Simulation summary

Calculations on Mg<sub>2</sub>PBr in R3m with PBE+D3(BJ) yield an elastic constant C33 of 36.48 GPa and an elastic constant C44 of 8.02 GPa.
Calculations on Sc<sub>2</sub>Pd<sub>2</sub>Pb in P4/mbm with PBEsol yield an elastic constant C33 of 141.8 GPa, an elastic constant C44 of 38.24 GPa, a Poisson's ratio (Hill average) of 0.342, a longitudinal speed of sound in a polycrystal of 4.153 km/s, a transverse speed of sound in a polycrystal of 2.033 km/s and an elastic Debye temperature of 253.5 K.